Simulation summary

r2SCAN meta-GGA gives a Ga atom (neighbours O at 1.80, 1.86 and 1.87 Å; nearest metal Zn at 2.66 Å; 2.66 Å from the defect) with the most spin in its sphere at an O vacancy holding one H (charge 0; as H on metal; the missing O was bonded to 2 In and 2 Zn; nearest metals In at 2.0 Å, Zn at 2.2 Å, Zn at 2.2 Å, In at 2.2 Å and Ga at 2.7 Å) in amorphous InGaZnO4 of low density (5.24 g/cm³) (remark: a learned potential made the glass; it may ionize in a larger cell; this form is never the stable one in HSE06) a net s spin on the atom (in its PAW sphere) of 0.077 electrons, a net p spin on the atom (in its PAW sphere) of 0.091 electrons and a net d spin on the atom (in its PAW sphere) of 0.016 electrons.
LAK on r2SCAN geometries predicts that an In atom (neighbours O at 2.04, 2.05 and 2.31 Å; H at 2.13 Å; nearest metal Zn at 2.97 Å; 2.1 Å from the defect) with the most spin in its sphere at an O vacancy holding one H (charge 0; as H on metal; the missing O was bonded to 1 In, 1 Ga and 1 Zn; nearest metals Ga at 2.0 Å, In at 2.1 Å, Zn at 2.5 Å, Zn at 3.3 Å and Zn at 3.7 Å) in amorphous In-Ga-Zn-O (In:Ga:Zn = 5:1:6) (remark: a learned potential made the glass; it may ionize in a larger cell; this form is never the stable one in HSE06) has a net s spin on the atom (in its PAW sphere) of 0.170 electrons, a net p spin on the atom (in its PAW sphere) of 0.108 electrons and a net d spin on the atom (in its PAW sphere) of -0.008 electrons.